Computed values

| Compound | Space group | Case | experimental value | Method | Remark | Result |
|---|---|---|---|---|---|---|
| Zr2CuSi | P21/m | - | - | r²SCAN | - | net magnetic moment μ 0.00 μB per atom |
| NaCdBi | No. 216 | - | - | vdW-DF-cx | - | net magnetic moment μ 0.00 μB per atom |
| LiP | P21/c | - | - | DD-RSH-CAM | - | calculated energy band gap 1.54 eV |
| MnPd8 | P-1 | - | - | r²SCAN | - | shear modulus of elasticity 59 GPa; modulus of elasticity 158 GPa |
| MnGa | No. 141 | - | - | r²SCAN | - | calculated energy band gap 0.00 eV |
| Sn₂Nb₂O₅ | No. 28 | - | - | r2SCAN+rVV10 | - | ΔHf -2.07 eV/atom |
| tungstenite (tungsten disulfide) | No. 194 | - | band gap 1.35 eV (2H, single crystal, 300 K, indirect, optical absorption) | HSE | - | calculated energy band gap 1.57 eV |
| Mn4Rh2IrGa | I-4m2 | (116) surface | - | r²SCAN | - | specific surface energy 1.86 J/m2 |
| Ni₂FeF₇ | No. 20 | - | - | r2SCAN+U | - | ΔHf -2.41 eV/atom |
| TiMoCo₂Si₂ | No. 122 | - | - | r2SCAN+rVV10 | - | net magnetic moment μ 0.00 μB per atom |
| CuS₂ (copper disulfide) | No. 113 | - | CuS2 (pyrite type, Pa-3): density 4.24 g/cm³ | r2SCAN+rVV10 | - | crystallographic density Dx 3.91 g/cc; ΔE vs. competing phases 59 meV atom⁻¹; energy of cohesion 3.58 eV/atom; Fermi-level density of states 0.62 per eV per atom |
| V2Fe3RuBeSi | Pmm2 | - | - | r²SCAN | - | net magnetic moment μ 0.00 μB per atom |
| FeCoCu₂Be₃ | No. 107 | - | - | r²SCAN | the magnetic order is undecided | energy advantage of parallel spin alignment over the best alternative arrangement -2 meV per magnetic atom |
| NiSnTe₃ | No. 2 | - | - | r2SCAN+rVV10 | - | ΔHf -0.22 eV/atom |
| FeRu3 | P63/mmc | - | - | PBEsol+DMFT at 600 K with a fixed double counting | - | spectral weight on magnetic ions normalised to the total at the poorer edge of the DMFT energy gap, assigned 0 if there is no gap or a broad band sets it 0.00 % |
| Zr₉CoPd₉Pb₈Bi(10-10) surface | No. 157 | - | - | r²SCAN | - | work function 4.22 eV |